o-HfO2 (Pca21), Be-for-Hf substitution, using elemental reference phases for the atomic chemical potentials by r2SCAN with HSE06 band edges (remark: not checked against measurements) → formation energy ΔEf with the Fermi level at the center of the bandgap 5.32 eV, most stable charge state with the Fermi level at midgap -2 e